amorphous In-Ga-O with In:Ga = 1:1, O atom (bonded to 3 Ga; 2.46 Å from the defect) at an O vacancy with one H 3.0 Å away (charge +1; as H on metal; the missing O was bonded to 2 In and 2 Ga; the metals nearest to the vacant site are In at 2.2 Å, Ga at 2.4 Å, Ga at 2.4 Å, In at 2.8 Å and Ga at 3.4 Å) | HSE06 on r2SCAN geometries (remark: such values missed their lab check; a learned potential made the glass) | ¹⁷O quadrupole coupling constant (C_Q): 6.80 MHz
IGZO (InGaZnO4) [P2/m], Zn–N complex (ZnGa–NO), ordered-cation cell, O site, neighbours 2 Ga + 2 Zn, d_avg = 1.99 Å, M = 2 μB (q = +2), M = 1 μB (q = +1), metastable at q = +1 | DD-r2SCAN (remark: one charge is never the lowest (negative U); such values missed their lab check) | PL FWHM (0 K, hole capture, initial charge +1): 0.51 eV
α-Al2O3 [R-3c], Cl on O's site next to interstitial O, charge 0, spin 1/2, about C1 symmetry, nucleus: O with 3 Al at 1.84 to 1.95 Å and 1 O at 1.86 Å, part of the defect and with the most spin | DFT-HSE06 (remark: this charge is never the stable one) | l = 1 component of the spin population in the atom's PAW sphere: 0.426 electrons
monoclinic hafnia, In–C complex (InHf–CO), lowest-energy configuration for each charge state | DFT-r2SCAN (remark: the supercell may bias an open shell's anisotropy; not checked against measurements) | P_min (q = 0), lowest principal value of the elastic dipole tensor Pij (P > 0 for expansion): 3.1 eV | intermediate eigenvalue of the elastic dipole tensor in charge state 0 (positive for lattice expansion): 8.6 eV | highest principal component of the elastic dipole tensor, P_max (charge state 0, positive for expansion of the host): 18.8 eV
Cl/Si0.5Ge0.5(100)-(2×1) at a coverage of one Cl on each dimer atom, etch step (*Ge)(*Si)(*SiCl)GeCl + H(g) → (*Si)(*SiCl)GeHCl + *Ge• (H• breaking the Ge-Ge back bond), at a site with one Ge that starts bonded to Cl at 2.16, Si at 2.40, Si at 2.47 and Ge at 2.44 Å, whose 2.44 Å bond breaks, 1.22 nm² cell | r2SCAN+rVV10 (remark: one random arrangement of the alloy) | bond length d_Ge–H in the product for the bond formed in the reaction: 1.54 Å
SiO2(101) (α-cristobalite, 4.9 single silanols/nm²), band of the Si-O stretch of O bonded to Si and Y (the lower in wavenumber of 2 such; one mode per cell) at the reacting site before the step Y-O-H* + HfCl4 → Y-O-HfCl3* + HCl (earlier: YCp3 binds at O-H and loses Cp as CpH, then H2O replaces the grafted group's Cp with OH, releasing CpH (twice)), cell area 1.6 nm² | r2SCAN+rVV10 (remark: one OH had gained or lost an atom beforehand, which the equation doesn't show) | average bond length for the stretching mode: 1.586 Å
amorphous Ga-Zn oxide (Ga:Zn = 2:1), Ga atom (bonded to 4 O at 1.78 to 1.90 Å) (the higher in coupling of 2 such), defect-free, quenched sample 7 | LAK on r2SCAN geometries (remark: such values missed their lab check; a learned potential made the glass; the sign means little, as η is near 1) | ⁷¹Ga quadrupole coupling C_Q (eQV_zz/h): 30.6 MHz
indium(III) nitride (InN), substitutional As impurity at the N site (AsN), direction-averaged, at a neutral defect density of 1e20 cm^-3 | r2SCAN + T-matrix and Boltzmann transport (remark: this method missed its lab check) | κL (300 K, boundary MFP 20 nm): 9.67 W/(m K) | κL (300 K, boundary MFP 100 nm): 20.8 W/(m K) | κL (300 K, boundary MFP 1000 nm): 37.6 W/(m K)